Simulation summary

DFT-HSE06 predicts that Co₂Al₂Ge (cobalt aluminum germanide) (P3̄m1, trigonal) has a density of states within about 0.4 eV of the Fermi level of 0.448 states/eV per atom.

sX-LDA predicts that stannite SnZnCu₂S₄ has a computed widest gap near the Fermi level of 1.349 eV and a computed gap between filled and empty levels of 1.349 eV.

revTPSS gives a S_P center in Ta₃AsP₂ (P6̄m2, hexagonal) (on 1 of 8 sublattice sites) (remark: doubtful: it includes the strain energy of another functional's geometry) a substitution energy of -0.1 eV.

DFT-r2SCAN predicts that a (010)-oriented W₂Si₃Ge surface (Amm2, orthorhombic) (slab thickness = 6.9 Å) has a surface energy of 2.2 J/m².

SCAN gives a (010)-oriented Al₅As₃Sb₂ surface (Imm2, orthorhombic) (slab thickness = 10.4 Å) an electron affinity of 4.5 eV.

DFT-HSE06 gives the (100) facet of Pd-Ag-Ga compound Pd₄Ag₃Ga (I4/mmm, tetragonal) (slab thickness = 4.2 Å) a density of states within about 0.2 eV of the Fermi level of 0.112 states/eV per atom.

GAM gives the (001) facet of CaLaSi₂ (calcium lanthanum silicide) (Cmcm, orthorhombic) (slab thickness = 16.4 Å) a density of states within about 0.2 eV of the Fermi level of 0.608 states/eV per atom.

r2SCAN+SOC predicts that La3In2Ga2 (C2/m) (remark: doubtful: it includes the strain energy of another functional's geometry) has a formation energy of -0.7 eV per atom.

MACE-MPA-0+D3(BJ) (machine-learned potential) predicts that Al3InO4 (Amm2) has a formation energy of -2.3 eV per atom.

DFT-PBEsol gives an isolated sheet of PtInF₆ (platinum indium fluoride) (C2/m, monoclinic) (layer count 1) a work function of 6.3 eV.

DFT-PBEsol predicts that MgSbSe2Br (C2/m) has an elastic Debye temperature of 224.3 K.

mBEEF gives a neutral Clᵢ center in InSbCl₆ (P312, trigonal) (vs. pure elements, 24 atoms/cell) (remark: doubtful: it includes the strain energy of another functional's geometry) a formation energy of 1.7 eV.

DFT-r2SCAN predicts that Hf₄ZrSnN₈ (hafnium zirconium tin nitride) (Amm2, orthorhombic) has a formation energy of -1.5 eV per atom.

DFT-HSE06 predicts that a neutral Ge vacancy in SnPtGe (F-43m) (24-atom cell) has a density of states within about 0.4 eV of the Fermi level of 0.291 states/eV per atom.

r2SCAN+SOC gives the (100) facet of Ti-Ta-W compound Ti₄Ta₄W₃ (C2/m, monoclinic) (slab thickness = 14.4 Å) (remark: doubtful: it includes the strain energy of another functional's geometry) a surface energy of 2.2 J/m².

r2SCAN+SOC gives a Ti_Sc center (site 2 of 3) in Sc-Ir compound Sc₅Ir₃ (P1̄, triclinic) (on 1 of 20 sublattice sites) a density of states within about 0.4 eV of the Fermi level of 0.684 states/eV per atom.